Computed values

[PBEsol ΔSCF on r2SCAN+rVV10 geometries] MgO(100) (clean surface), surface Mg atom (bonded to 5 O, and to Cl of the adsorbate; 0.1 Å above the adsorbate-free surface's top heavy atom) beside intact adsorbed AlMe2Cl, areal coverage of 0.71 per square nanometer (remark: its lab check passed, but had no case like this): magnesium 2p3/2 core-electron binding energy shift (ΔCEBE) from the same level in the substrate = 0.61 eV